According to r2SCAN, Y3GaTe2 (C2/m) has a computed band gap of 0.00 eV.

At the HSE06 level, In2AsP (P-4m2) shows a computed band gap of 0.89 eV.

According to r2SCAN, Ti5CO2N2 (R-3m) has a computed band gap of 0.00 eV.

According to HSE06, Mg3ZnTe4 (P-43m) has a computed band gap of 2.82 eV.

According to HSE06, Na2InCl5 (Cmcm) has a computed band gap of 4.24 eV.

According to HSE06, NaSbF6 (Fm-3m) has a computed band gap of 7.71 eV.

At the HSE06 level, Al2Si2O7 (C2/c) shows a computed band gap of 7.20 eV.

According to HSE06, AgCuCdSiSe4 (I-4) has a computed band gap of 1.38 eV.

According to HSE06, NaAgF2 (R-3m) has a computed band gap of 3.39 eV.

According to HSE06, AgCuAl2S4 (I-42m) has a computed band gap of 2.60 eV.

According to HSE06, lakargiite (CaZrO3) has a computed band gap of 5.64 eV.

According to HSE06, MgCd2Te3 (Cc) has a computed band gap of 2.15 eV.

Experiment gives YSi2 (phase not stated) a band gap of 0 eV (metallic, no gap). According to r2SCAN, ThSi2-type YSi2 (I41/amd) has a computed band gap of 0.00 eV.

At the r2SCAN level, CaCu3Ru4O12 (Im-3) shows a computed band gap of 0.00 eV.

According to r2SCAN, Pt12Si5 (I4/m) has a computed band gap of 0.00 eV.

At the HSE06 level, ZnGeAsP (I2_12_12_1) shows a computed band gap of 1.68 eV.